Simulation summary

| Crystal | Space group | Theory | Result |
|---|---|---|---|
| TlSbO3 | R-3 | r2SCAN+rVV10 | lattice thermal conductivity in its best direction at 300 K by the Boltzmann equation in r2SCAN 4.73 W/(m K) |
| pyrochlore lanthanum hafnate | - | DFT (r2SCAN) | lattice thermal conductivity in its best direction at 300 K by the Boltzmann equation in r2SCAN 2.92 W/(m K) |
| CdGa4As4S | R3m | r2SCAN+rVV10 | lattice thermal conductivity in its best direction at 300 K by the Boltzmann equation in r2SCAN 19.16 W/(m K) |
| Zn2ZrO4 | P4322 | DFT (r2SCAN) | lattice thermal conductivity in its best direction at 300 K by the Boltzmann equation in r2SCAN 3.91 W/(m K) |
| InGeTe3 | P-31m | r2SCAN+rVV10 | lattice thermal conductivity in its best direction at 300 K by the Boltzmann equation in r2SCAN 2.26 W/(m K) |
| Mg2WO5 | Cmcm | DFT (r2SCAN) | lattice thermal conductivity in its best direction at 300 K by the Boltzmann equation in r2SCAN 5.42 W/(m K) |
| B4 magnesium sulfide | - | DFT (r2SCAN) | lattice thermal conductivity in its best direction at 300 K by the Boltzmann equation in r2SCAN 42.24 W/(m K) |
| Sr2Pb3O8 | C2/m | DFT (r2SCAN) | lattice thermal conductivity in its best direction at 300 K by the Boltzmann equation in r2SCAN 6.71 W/(m K) |
| Cd2Sn2AsP3 | C2 | DFT (r2SCAN) | lattice thermal conductivity in its best direction at 300 K by the Boltzmann equation in r2SCAN 13.07 W/(m K); rise in the lattice thermal conductivity in r2SCAN at 300 K with one isotope of each element 2.4 % |
| SrBiO2Cl | Cmcm | r2SCAN+rVV10 | lattice thermal conductivity in its best direction at 300 K by the Boltzmann equation in r2SCAN 6.28 W/(m K) |
| Mg2VN3 | Cmc21 | DFT (r2SCAN) | lattice thermal conductivity in its best direction at 300 K by the Boltzmann equation in r2SCAN 37.64 W/(m K) |
| rhombohedral aluminum carbide | - | r2SCAN+rVV10 | lattice thermal conductivity in its best direction at 300 K by the Boltzmann equation in r2SCAN 29.52 W/(m K) |